Simulation summary

Sr3RuSb3 in P3m1 by DFT-r2SCAN → net spin moment 0.02 Bohr magnetons per atom
ZrAsF in P21/c by r2SCAN+rVV10 → formation enthalpy -2.31 eV atom⁻¹
delta-elemental chromium, spin polarisation off by DFT-r2SCAN → crystallographic density Dx 7.54 g/cm³, cohesion energy 3.13 eV atom⁻¹, density of states at the Fermi energy 0.457 per eV per atom [lab value: Cr (Cr3Si type, Pm-3n): density = 7.152 g/cm³; Cr (Im-3m): cohesive energy = 4.11 eV per atom (sublimation energy)]
MoAgTlS₄ in I4̄ by DFT-HSE06 → calculated E_gap 1.80 eV
Ti₄YN₅ in P1 by DFT-r2SCAN → net spin moment 0.00 Bohr magnetons per atom
IrNiCl₅ in C2/m by r2SCAN+U+rVV10 → net spin moment 0.00 Bohr magnetons per atom
V6InSn in Pmma, (011) surface by DFT-r2SCAN → work function φ 4.44 eV
Mo₅Zr₃N₃ in P4/mmm by DFT-r2SCAN → bulk modulus B 264 GPa
(0 1 1) monoclinic dinitrogen tetraoxide surface in P2₁/c by r2SCAN+rVV10 → specific surface energy 0.14 J/m²
ZrYO₂N in Pna2₁ by DFT-HSE06 → calculated E_gap 4.25 eV
Cu₂Rb₃O₅ in Cmcm by r2SCANh → volume 21.5 Å³ per atom
Fe₁₇O₂₄ in Pm by r2SCAN+U → crystallographic density Dx 4.91 g/cm³, ΔE vs. competing phases 58 meV/atom